Calculated properties

| crystal | space group | system | theory | result |
|---|---|---|---|---|
| Sr2PtNSb | P4/mmm | Sn_Sb, site fraction 1/6 | optB88-vdW | N(E) within ~0.4 eV of EF 0.328 states/eV per atom |
| TmCo2B2C | I4/mmm | - | DFT-PBEsol | formation energy per atom -0.43 eV/atom |
| Pt6Ni2Al | - | (001) film, about 8 Å thick (on the ordered crystal's own axes), with Ir for the outermost Pt | DFT (LDA) | N(E) within ~0.2 eV of EF 1.565 states/eV per atom; maximum spin magnetic moment on a single atom 0.000 μ_B |
| ordered In0.25Al0.75P0.75As0.25 | R3m | neutral In_P (next to 1 Al and 3 In), 32-atom supercell | DD-PBE0 | computed highest occupied to lowest unoccupied eigenvalue gap 0.000 eV |
| La5Sn3O | Fmmm | Cl_O, site fraction 1/4 | DFT (LDA) | N(E) within ~0.4 eV of EF 0.833 states/eV per atom |
| Ag2MnGeS4 | I-4 | neutral Vac_Mn, 32-atom supercell | DFT-HSE06 | computed largest spacing between adjacent energy levels near the Fermi level 2.024 eV; computed highest occupied to lowest unoccupied eigenvalue gap 0.000 eV; total magnetization of the cell 3 μ_B; maximum spin magnetic moment on a single atom 4.461 μ_B |
| SrFeRhAs2 | I-4m2 | (1 0 0) facet, 4.0-Å-thick slab | DFT-HSE06 | computed band-gap energy 0.00 eV |
| Si6Ge5C | P31m | - | DFT-r2SCAN | formation energy per atom 0.09 eV/atom |